{"compound": "OH-terminated amorphous SiO2 (4.1 OH nm⁻²)", "system": "WCl5 adsorbed on a full inhibitor layer of acetic acid (bound by AcOH + OH* → C2H3O2* + H2O; 3.4 per nm²), less one molecule per cell,, supercell area of 1.45 nm²", "method": "r²SCAN+rVV10", "remark": "one patch of a glass that a learned potential made; the slab has a lower form", "closest W···O contact, W of the molecule to O of an inhibitor [Å]": 2.12, "height of the precursor W atom above the topmost heavy atom of the undisturbed layer [Å]": 0.5, "adsorbate net charge from Bader analysis [e]": -0.10}